Crystal & Space group & System & Theory & Calculated electronic band gap [eV] \\
\hline
PtPdV$_6$Si$_2$Ge$_2$ & Pm & - & HSE & 0.00 \\
LaIrSbO$_6$ (11$\bar{2}$0) surface & P312 & d$_{slab}$ = 5.3 Å & HSEsol & 1.96 \\
Ta$_{10}$Nb (001) surface & C2/m & d$_{slab}$ = 14.2 Å & HSE & 0.00 \\
KGeVCl$_6$ & P312 & - & sX-LDA & 2.14 \\
Mg$_2$Sn$_2$GeO$_8$ & C2 & - & HSE12s & 4.78 \\
PdZn3 & Pm-3m & - & HSE & 0.00 \\
Y$_4$TaN$_5$ (110) surface & I4 & d$_{slab}$ = 15.8 Å & r²SCAN & 0.00 \\
InAl$_3$PAs$_3$ (11$\bar{2}$0) surface & P3m1 & d$_{slab}$ = 8.1 Å & HISS & 2.56 \\